DFT results

crystal	symmetry	method	D_calc [g/cc]	decomposition energy ΔE_d (compound minus competing phases) [meV per atom]	cohesive energy E_c [eV per atom]	N(E_F) [per eV per atom]
LaSc12Zr3N16	I4/mmm	r²SCAN	5.10	64	6.63	0.13